Relaxed structures from a DFT study of Mn on In's site at the In core of the 90° Shockley partial in InP (F-43m)

They can include metastable forms and reference structures, such as a clean host or a free molecule. Learned potentials proposed many of the starting structures, and made any amorphous part.

The defect in the dipole's cell (In287MnP288, charge +3, net moment 5 μB), relaxed in r2SCAN:
576
Lattice="20.4103 -20.5032 0.021 22.9027 20.5032 -0.0398 0 0 16.707" pbc="T T T"
P 11.416 -10.682 0.019
P 21.137 -7.266 0.003
P 28.303 -7.253 0.003
In 8.972 -6.376 0.009
In 23.546 -6.4 0.001
In 30.704 -6.419 0.025
P 30.783 -3.856 0.009
P 37.702 -3.924 -0.004
P 8.904 -3.797 0.006
P 23.689 -3.839 -0.005
In 3.99 -2.992 0.001
P 3.639 -0.439 0.013
In 8.431 0.493 0.03
In 15.037 0.678 0.012
P 36.886 2.932 -0.013
P 22.049 2.986 -0.013
P 14.906 3.156 -0.013
In 17.363 3.909 -0.003
In 24.477 3.866 -0.015
P 17.418 6.442 0.006
P 24.591 6.421 -0.008
P 31.88 6.352 0.035
In 34.305 7.235 -0.011
In 12.665 7.293 -0.01
In 19.826 7.281 -0.004
In 27.016 7.265 -0.003
P 12.656 9.821 -0.003
P 19.838 9.83 0.003
P 27.056 9.829 -0.01
In 15.052 10.649 0.036
In 22.238 10.693 -0.011
In 29.477 10.681 0.003
P 22.192 13.252 -0.019
P 29.459 13.254 -0.02
In 17.4 14.035 -0.005
In 24.597 14.102 -0.026
In 31.864 3.773 0.11
P 15.012 13.191 0.09
In 33.188 -3.081 0.288
P 33.938 -0.611 0.899
P 36.012 -0.627 1.736
In 12.669 -6.367 2.05
P 12.743 -3.779 1.987
P 30.042 -0.495 2.005
In 25.368 0.446 1.988
In 40.878 0.448 2.017
P 20.853 16.644 2.05
In 23.239 17.51 2.038
P 22.888 20.06 2.004
P 17.641 -17.509 2.079
In 20.049 -16.65 2.08
P 19.92 -14.097 2.086
P 27.085 -14.044 2.071
In 15.03 -13.277 2.094
In 22.321 -13.24 2.085
P 15.035 -10.695 2.091
P 22.288 -10.685 2.086
P 29.447 -10.645 2.087
In 31.86 -9.873 2.097
In 10.209 -9.794 2.112
In 17.462 -9.835 2.094
In 24.684 -9.817 2.088
P 17.514 -7.263 2.099
P 24.72 -7.264 2.087
P 31.847 -7.342 2.096
P 10.225 -7.202 2.1
In 19.943 -6.413 2.091
In 27.118 -6.412 2.086
P 27.223 -3.857 2.076
P 5.25 -3.816 2.1
P 20.09 -3.848 2.093
In 36.52 -3.138 2.099
In 15.242 -3.005 2.06
In 22.52 -2.974 2.079
In 29.62 -3.034 2.093
In 7.667 -2.922 2.118
P 15.746 -0.454 2.114
P 22.914 -0.43 2.052
In 4.853 0.444 2.095
In 18.214 0.436 2.094
In 11.523 0.663 2.082
P 4.413 2.979 2.063
P 18.471 2.984 2.084
P 25.693 2.991 2.059
P 11.379 3.155 2.094
In 35.547 3.711 2.074
In 28.154 3.819 2.069
In 6.757 3.924 2.053
In 13.791 3.949 2.14
In 20.888 3.857 2.078
P 35.509 6.308 2.064
P 20.993 6.41 2.086
P 28.234 6.386 2.078
P 13.833 6.473 2.095
In 30.671 7.224 2.128
In 9.05 7.33 2.055
In 16.244 7.275 2.105
In 23.401 7.281 2.082
P 16.245 9.814 2.119
P 23.436 9.839 2.08
P 30.7 9.808 2.091
In 18.64 10.668 2.094
In 25.849 10.695 2.077
P 18.592 13.218 2.092
P 25.822 13.26 2.066
In 20.979 14.088 2.071
In 28.238 14.119 2.071
In 34.23 -6.526 2.225
P 7.34 -0.361 2.169
P 33.033 2.881 2.247
P 34.169 -3.991 2.411
In 32.349 0.415 2.646
P 39.587 -0.436 4.035
In 28.816 0.427 4.037
In 37.099 0.426 3.982
In 11.601 -3.001 4.141
P 12.379 -0.517 4.101
P 3.576 -0.447 4.117
P 26.424 -0.437 4.129
In 1.158 0.434 4.12
P 36.859 2.967 4.142
In 39.298 3.835 4.121
P 24.451 16.647 4.131
In 19.648 17.527 4.125
P 21.238 -17.522 4.17
In 23.627 -16.654 4.172
P 16.28 -14.108 4.176
P 23.509 -14.104 4.175
In 18.699 -13.251 4.173
In 25.893 -13.233 4.177
P 11.42 -10.698 4.19
P 18.678 -10.689 4.176
P 25.853 -10.688 4.177
In 13.835 -9.798 4.178
In 21.091 -9.834 4.175
In 28.242 -9.844 4.178
P 21.138 -7.273 4.175
P 28.247 -7.31 4.178
P 13.864 -7.21 4.17
In 30.661 -6.579 4.19
In 16.309 -6.383 4.183
In 23.544 -6.404 4.174
In 9.02 -6.284 4.192
P 30.64 -4.059 4.166
P 37.713 -3.898 4.199
P 16.42 -3.804 4.19
P 23.679 -3.847 4.168
P 9.045 -3.666 4.192
In 3.947 -2.994 4.17
In 18.895 -2.984 4.177
In 26.086 -2.984 4.162
P 19.291 -0.438 4.213
In 21.75 0.438 4.16
P 29.347 2.944 4.18
P 14.939 3.006 4.179
P 22.063 2.985 4.16
P 7.872 3.113 4.157
In 17.342 3.863 4.187
In 24.491 3.854 4.15
In 10.216 4.037 4.214
P 31.875 6.342 4.239
P 17.409 6.408 4.189
P 24.604 6.415 4.162
P 10.247 6.55 4.15
In 34.308 7.217 4.159
In 12.656 7.319 4.185
In 19.811 7.264 4.177
In 27.028 7.271 4.163
P 12.646 9.848 4.179
P 19.83 9.814 4.178
P 27.073 9.84 4.161
In 15.057 10.632 4.215
In 22.228 10.681 4.169
In 29.496 10.709 4.171
P 22.181 13.237 4.159
P 29.503 13.294 4.155
In 17.402 14.051 4.186
In 24.583 14.09 4.151
In 14.731 0.472 4.27
In 8.392 0.603 4.346
In 31.847 3.763 4.33
P 15.032 13.166 4.265
In 32.927 -3.116 4.489
P 32.248 -0.63 5.127
In 10.83 0.61 5.765
P 30.167 -0.628 5.946
P 36.136 -0.499 6.13
In 40.828 0.432 6.13
P 5.2 -3.861 6.25
In 29.582 -3.121 6.24
P 6.997 -0.446 6.233
In 4.626 0.431 6.249
In 25.324 0.459 6.241
P 11.429 3.061 6.206
In 28.117 3.847 6.241
P 35.56 6.395 6.249
In 9.045 7.332 6.248
In 25.843 10.673 6.249
P 25.801 13.234 6.238
In 20.977 14.095 6.244
In 28.213 14.083 6.235
P 20.84 16.653 6.219
In 23.227 17.517 6.214
P 22.864 20.069 6.159
P 17.609 -17.521 6.254
In 20.022 -16.662 6.256
P 19.906 -14.106 6.265
P 27.078 -14.051 6.279
In 15.074 -13.234 6.268
In 22.309 -13.249 6.265
P 15.054 -10.665 6.265
P 22.279 -10.692 6.267
P 29.445 -10.64 6.272
In 31.855 -9.854 6.292
In 10.214 -9.801 6.277
In 17.478 -9.821 6.263
In 24.674 -9.826 6.266
P 17.525 -7.256 6.259
P 24.707 -7.274 6.266
P 31.848 -7.32 6.3
P 10.23 -7.209 6.272
In 19.951 -6.409 6.262
In 27.107 -6.441 6.272
In 12.668 -6.346 6.283
P 27.187 -3.889 6.263
P 12.739 -3.754 6.308
P 20.094 -3.849 6.258
In 22.521 -2.977 6.257
In 36.515 -3.046 6.272
In 7.601 -2.947 6.253
In 15.239 -2.938 6.308
P 22.901 -0.433 6.256
In 18.118 0.436 6.325
P 4.374 2.983 6.251
P 18.487 2.976 6.268
P 25.67 3 6.251
In 20.896 3.847 6.255
In 35.644 3.835 6.274
In 6.728 3.91 6.257
In 13.814 3.9 6.275
P 13.835 6.44 6.253
P 20.996 6.403 6.26
P 28.223 6.406 6.259
In 30.657 7.248 6.303
In 16.236 7.268 6.282
In 23.403 7.267 6.251
P 16.244 9.809 6.301
P 23.431 9.825 6.254
P 30.696 9.822 6.266
In 18.64 10.657 6.267
P 18.597 13.205 6.264
In 34.241 -6.516 6.368
P 15.659 -0.396 6.444
P 33.221 2.937 6.427
P 34.196 -3.976 6.484
In 33.852 0.463 6.816
P 10.517 -0.465 8.073
In 29.118 0.436 8.187
In 37.376 0.4 8.165
P 8.852 -3.846 8.341
P 23.688 -3.837 8.346
In 3.955 -3.008 8.342
In 26.096 -2.956 8.343
In 11.264 -2.937 8.284
P 39.77 -0.451 8.274
P 26.623 -0.428 8.252
In 1.093 0.426 8.327
In 8.146 0.43 8.303
In 21.735 0.44 8.342
P 36.886 2.93 8.343
P 7.935 2.992 8.307
P 22.058 2.985 8.35
P 29.382 2.975 8.308
In 39.299 3.845 8.321
In 10.275 3.948 8.283
In 24.481 3.862 8.342
P 24.591 6.415 8.347
P 10.25 6.478 8.311
In 34.306 7.232 8.342
In 12.653 7.287 8.334
P 12.649 9.817 8.343
P 27.048 9.816 8.344
In 22.237 10.691 8.342
P 22.181 13.247 8.334
P 29.436 13.226 8.33
In 17.399 14.035 8.348
In 24.584 14.091 8.325
P 24.451 16.649 8.306
In 19.648 17.495 8.317
P 21.22 -17.524 8.351
In 23.605 -16.649 8.353
P 16.284 -14.099 8.361
P 23.511 -14.095 8.357
In 18.702 -13.244 8.357
In 25.888 -13.194 8.354
P 11.418 -10.686 8.371
P 18.676 -10.683 8.355
P 25.874 -10.649 8.357
In 13.84 -9.815 8.36
In 21.089 -9.828 8.355
In 28.272 -9.801 8.364
P 21.137 -7.267 8.353
P 28.303 -7.252 8.362
P 13.889 -7.237 8.353
In 8.947 -6.409 8.357
In 16.33 -6.409 8.356
In 23.545 -6.399 8.354
In 30.703 -6.418 8.378
P 30.784 -3.855 8.362
P 37.701 -3.923 8.35
P 16.472 -3.848 8.356
In 18.92 -2.995 8.356
P 3.519 -0.465 8.353
P 19.317 -0.454 8.374
P 15.004 3.094 8.35
In 17.378 3.91 8.354
P 17.438 6.447 8.363
P 31.88 6.35 8.388
In 19.834 7.288 8.35
In 27.014 7.255 8.351
P 19.84 9.834 8.357
In 15.047 10.647 8.388
In 29.468 10.66 8.356
P 15.01 13.19 8.443
In 31.864 3.771 8.462
In 33.19 -3.081 8.641
In 14.509 0.589 8.554
P 33.941 -0.611 9.252
In 12.001 0.633 9.803
P 36.015 -0.628 10.091
P 12.728 -3.7 10.324
In 25.383 0.447 10.341
P 11.442 3.08 10.343
P 17.636 -17.512 10.44
In 20.041 -16.65 10.446
P 19.916 -14.098 10.445
P 27.089 -14.06 10.43
In 15.029 -13.28 10.45
In 22.316 -13.239 10.445
P 15.036 -10.698 10.45
P 22.286 -10.684 10.443
P 29.45 -10.674 10.443
In 31.856 -9.878 10.445
In 17.463 -9.84 10.446
In 24.681 -9.815 10.446
P 17.519 -7.272 10.449
P 24.719 -7.262 10.442
P 31.845 -7.346 10.449
P 10.234 -7.201 10.442
In 19.945 -6.418 10.444
In 27.117 -6.411 10.443
In 12.662 -6.299 10.403
P 5.206 -3.852 10.444
P 20.096 -3.856 10.447
P 27.222 -3.855 10.43
In 22.522 -2.975 10.433
In 29.621 -3.034 10.446
In 15.256 -2.947 10.417
P 7.14 -0.475 10.446
P 30.041 -0.494 10.356
P 22.939 -0.434 10.404
In 4.684 0.431 10.421
In 40.872 0.444 10.392
P 4.4 2.979 10.416
P 18.484 2.978 10.445
P 25.698 2.992 10.418
In 35.547 3.71 10.429
In 28.158 3.821 10.425
In 6.753 3.907 10.356
In 20.888 3.853 10.44
In 13.8 3.989 10.388
P 35.508 6.307 10.419
P 20.995 6.406 10.44
P 28.236 6.387 10.434
P 13.843 6.508 10.437
In 9.067 7.293 10.403
In 16.252 7.289 10.447
In 23.399 7.275 10.437
P 23.43 9.832 10.433
P 30.703 9.807 10.445
In 18.643 10.674 10.447
In 25.841 10.681 10.431
P 18.592 13.223 10.447
P 25.802 13.242 10.418
In 20.978 14.089 10.427
In 28.216 14.087 10.42
P 20.849 16.645 10.408
In 23.235 17.509 10.397
P 22.881 20.06 10.402
In 10.214 -9.792 10.462
In 36.52 -3.14 10.454
In 7.634 -3.025 10.466
P 15.796 -0.441 10.514
In 18.195 0.431 10.477
In 30.673 7.225 10.482
P 16.25 9.826 10.47
In 34.228 -6.528 10.578
P 33.032 2.881 10.601
P 34.169 -3.993 10.764
In 32.349 0.414 10.998
P 11.912 -0.279 12.298
In 37.095 0.425 12.341
P 39.582 -0.438 12.405
In 28.822 0.428 12.391
P 21.249 -17.523 12.531
In 23.637 -16.653 12.533
P 16.279 -14.111 12.532
P 23.512 -14.106 12.534
In 18.697 -13.252 12.531
In 25.897 -13.239 12.529
P 11.419 -10.693 12.545
P 18.677 -10.692 12.531
P 25.857 -10.694 12.531
In 28.249 -9.856 12.529
In 13.83 -9.785 12.526
In 21.089 -9.835 12.531
P 21.139 -7.276 12.53
P 28.248 -7.32 12.531
P 13.858 -7.193 12.509
In 30.661 -6.582 12.543
In 16.312 -6.395 12.53
In 23.543 -6.404 12.528
In 9.026 -6.301 12.53
P 30.639 -4.063 12.519
P 16.427 -3.827 12.532
P 23.682 -3.847 12.522
P 9.063 -3.69 12.516
In 3.954 -3.007 12.529
In 18.897 -2.996 12.529
In 26.088 -2.981 12.517
In 11.59 -2.832 12.459
P 3.607 -0.451 12.546
P 19.363 -0.461 12.545
P 26.431 -0.435 12.485
In 1.174 0.433 12.516
In 21.796 0.438 12.517
In 14.458 0.452 12.488
In 7.949 0.663 12.501
P 29.35 2.946 12.536
P 14.882 2.994 12.478
P 22.068 2.987 12.523
P 36.857 2.967 12.499
P 7.944 3.145 12.49
In 17.292 3.843 12.511
In 39.296 3.833 12.48
In 10.366 3.929 12.467
In 24.495 3.857 12.509
P 17.4 6.395 12.533
P 24.605 6.417 12.518
P 10.262 6.466 12.491
In 34.308 7.22 12.514
In 12.648 7.321 12.519
In 19.802 7.256 12.524
In 27.029 7.271 12.518
P 12.64 9.849 12.531
P 19.828 9.809 12.53
P 27.073 9.84 12.515
In 22.226 10.678 12.522
In 29.496 10.707 12.524
P 22.181 13.236 12.514
P 29.502 13.292 12.503
In 17.4 14.05 12.541
In 24.583 14.088 12.507
P 24.454 16.647 12.49
In 19.648 17.526 12.484
P 37.712 -3.9 12.556
P 31.876 6.344 12.595
In 15.054 10.63 12.565
P 15.03 13.164 12.619
In 31.848 3.765 12.684
In 32.926 -3.119 12.843
P 32.247 -0.631 13.479
P 30.168 -0.629 14.301
Mn 11.445 0.681 14.447
P 36.128 -0.502 14.484
In 40.836 0.433 14.494
In 13.778 3.949 14.535
P 22.877 20.068 14.54
P 17.617 -17.519 14.61
In 20.032 -16.661 14.615
P 19.907 -14.106 14.621
P 27.101 -14.057 14.625
In 15.071 -13.232 14.619
In 22.31 -13.248 14.622
P 15.052 -10.663 14.609
P 22.279 -10.693 14.621
P 29.455 -10.664 14.619
In 31.857 -9.857 14.648
In 10.215 -9.793 14.633
In 17.478 -9.826 14.618
In 24.674 -9.825 14.616
P 17.527 -7.262 14.611
P 24.707 -7.274 14.618
P 10.231 -7.199 14.625
In 19.952 -6.416 14.617
In 27.107 -6.441 14.621
In 12.661 -6.317 14.612
P 20.099 -3.856 14.611
P 27.187 -3.89 14.616
P 5.239 -3.836 14.609
P 12.714 -3.715 14.618
In 29.582 -3.122 14.593
In 7.67 -3.003 14.581
In 15.225 -2.999 14.64
In 22.526 -2.98 14.611
In 36.512 -3.047 14.627
P 7.278 -0.435 14.649
P 15.65 -0.438 14.585
P 22.923 -0.438 14.619
In 4.776 0.436 14.63
In 18.157 0.433 14.586
In 25.341 0.461 14.602
P 4.429 2.979 14.597
P 18.45 2.98 14.608
P 25.675 3.003 14.608
P 11.423 3.055 14.59
In 20.877 3.848 14.603
In 35.641 3.837 14.628
In 6.778 3.911 14.632
In 28.121 3.851 14.597
P 20.989 6.404 14.612
P 28.225 6.41 14.614
P 35.557 6.396 14.604
P 13.836 6.473 14.602
In 9.076 7.303 14.581
In 16.242 7.277 14.617
In 23.4 7.27 14.605
P 23.434 9.83 14.608
P 30.698 9.829 14.621
In 18.643 10.66 14.618
In 25.848 10.682 14.603
P 18.601 13.207 14.619
P 25.817 13.248 14.592
In 20.981 14.096 14.599
In 28.232 14.098 14.589
P 20.849 16.655 14.575
In 23.237 17.518 14.575
P 31.847 -7.324 14.656
In 34.24 -6.518 14.722
In 30.659 7.254 14.659
P 16.246 9.815 14.653
P 34.193 -3.978 14.838
P 33.22 2.938 14.782
In 33.846 0.463 15.171
In 29.12 0.436 16.544
In 37.369 0.402 16.515
P 39.759 -0.455 16.622
P 10.955 -0.369 16.585
P 26.626 -0.43 16.615
In 10.293 3.991 16.648
P 21.25 -17.523 16.697
In 23.639 -16.655 16.706
P 16.283 -14.096 16.711
P 23.522 -14.1 16.704
In 18.701 -13.242 16.711
In 25.896 -13.193 16.7
P 18.675 -10.681 16.711
P 25.877 -10.649 16.703
In 13.84 -9.816 16.703
In 21.089 -9.827 16.709
In 28.276 -9.802 16.703
P 13.885 -7.238 16.679
In 16.329 -6.419 16.704
P 16.471 -3.85 16.699
In 18.924 -2.999 16.701
In 26.097 -2.957 16.697
In 11.336 -2.94 16.678
P 19.296 -0.451 16.686
In 1.174 0.431 16.673
In 21.73 0.441 16.683
P 7.97 3.018 16.696
P 29.384 2.975 16.663
In 39.299 3.848 16.672
P 10.26 6.508 16.685
P 24.481 16.664 16.66
In 19.649 17.494 16.67
